Computed values

amorphous Si58Li22B20 oxide
functional: r²SCAN+rVV10
remark: a learned potential made the glass
dens.: 2.266 g cm⁻³
Young's modulus: 62.682 GPa
⟨CN_cation⟩: 3.795
avg. bond length: 1.668 Å
formation energy per atom: -2.804 eV/atom

amorphous Sn50Ge30W20 oxide
functional: r²SCAN+rVV10
remark: a learned potential made the glass
mass density ρ$_{m}$: 5.48 g cm⁻³